First-principles data

2H-molybdenum ditelluride (P63/mmc, no. 194), tungsten atom occupying a molybdenum lattice site (W_Mo) / hybrid DFT (HSE06) / distance from the W atom to its nearest neighbour, Te (charge 0): 2.71 Å / displacement of the W atom from the lattice site (charge 0): 0.00 Å
zinc telluride (ZnTe), tungsten atom occupying a zinc lattice site (W_Zn) / hybrid DFT (HSE06) / distance from the W atom to its nearest neighbour, Te (charge -1): 2.71 Å / displacement of the W atom from the lattice site (charge -1): 0.05 Å